Computed values

α-cristobalite SiO2(101) with 4.9 single silanols per nm², reaction O-H* + AlEt3 → O-AlEt2* + C2H6 (first ligand exchange), 1.63 nm² cell by RPBE//r²SCAN+rVV10 (remark: not checked against measurements) => energy of adsorption before reaction, with negative values for bound states -0.01 eV, energy change on going from the separated reactants to the separated products -1.53 eV, energy of the separated products relative to the separated reactants, at the best site found -1.91 eV, reaction energy from separated reactants to adsorbed products, before desorption -1.38 eV, energy cost of desorbing the gaseous product from the surface -0.15 eV
dimer-reconstructed Si(100)-(2×1) surface with each dimer atom capped by one Cl, etch step (*Si)2(*SiCl)Si• + IF5(g) → (*Si)2(*SiCl)SiF + IF4(g) (the dangling bond taking F from IF5), cell area 1.18 nm² by RPBE//r²SCAN+rVV10 (remark: not checked against measurements) => energy of adsorption before the reaction step (negative if bound) 0.21 eV, energy change of reaction, separated reactants to products after desorption -1.94 eV